r²SCAN gives tetragonal CeRuSi3 in I4mm a V/N of 17.5 Å3/atom. r²SCAN predicts that tetragonal FeMnP2Pa in I-4m2 has a minimum Fe–P interatomic distance of 2.21 Å, a minimum Mn–P interatomic distance of 2.21 Å and a minimum Pa–P interatomic distance of 3.02 Å. r2SCAN+rVV10 predicts that CsTlTcBr6 in C2 has an effective electron mass in the a direction of 6.5 m₀. r²SCAN predicts that orthorhombic Al5Ir2Y in Immm has an interband part of Im ε(ω) at a photon energy of 3 eV of 9.8 and an interband part of Im ε(ω) at a photon energy of 5 eV of 8.4.